## Zn2HgCd2S5 (R3m)
MACE-MPA-0 (machine-learned potential) results
compression modulus: 55 GPa

## Au2Pd (Cmcm)
DFT-PBE results
unit-cell edge length a: 4.072 Å
length of lattice vector b: 12.22 Å
c-axis length: 4.096 Å
crystallographic density D_x: 16.30 g/cm^3
⟨d_NN⟩: 2.866 Å
minimum interatomic distance: 2.855 Å

## Al5Ni (C2/m), Ge substitutional on Al (site 1 of 3), 3.33% germanium-substituted, +4.5% equibiaxial strain in (001) ∥ cubic {111}
DFT-PBEsol results
electronic density of states near the Fermi level (within about 0.4 eV): 0.400 states/eV per atom

## In2Ba3O5F2 (I4/mmm), Ti substitutional on In, 1 in every 4 substituted
DFT-PBEsol results
unit-cell edge length a: 4.170 Å
c-axis length: 22.55 Å
doped-site bond distance d_avg, averaged over the 5 nearest neighbours: 1.936 Å
change in cell volume per atom: -0.709 %

## SnSi3Ge4 (Pmm2), neutral Ge monovacancy (next to 4 Si), relative to the pure elements, supercell of 32 atoms
DFT-PBE results
defect formation enthalpy ΔH_f: 3.6 eV

## InY7O12 (Pm)
DFT-r2SCAN results
mean interatomic distance between yttrium and its 6 nearest neighbouring atoms: 2.321 Å
mean interatomic distance between indium and its 6 nearest neighbouring atoms: 2.276 Å

## Be4Se3S (P-43m)
DFT-PBE results
static ε_r: 8

## AgAuTe4 (P2/c), neutral Te monovacancy (4-fold site), relative to the pure elements, supercell of 24 atoms
DFT (LDA) results
remark: doubtful: it includes the strain energy of another functional's geometry
defect formation enthalpy ΔH_f: 1.4 eV

## H2Al2S3O, sheet
r2SCAN+D3(BJ)-ATM results
remark: doubtful
CBM depth below vacuum: 2.7 eV

## Hf2GeN4 (Imma)
DFT-PBE results
remark: doubtful: the cell and its end members may not have kept one structure
formation energy referenced to the Fd-3m phases of Ge3N4 and Hf3N4: 157.9 meV/atom

## Al3Ga3PAs5 (P3m1), Sn substitutional on As (site 5 of 5), Sn doping level: 6.67%
DFT-PBEsol results
remark: doubtful: the moment doesn't fit the electron count, so bands are partly filled on this k-mesh
net spin magnetic moment per cell: 0.555 μB
maximum spin magnetic moment on a single atom: 0.161 μB

## CuV2O6 (copper metavanadate) (P-1), neutral O monovacancy (site 3 of 3), 36-site supercell
DFT-PBEsol results
maximum spin magnetic moment on a single atom: 0.369 μB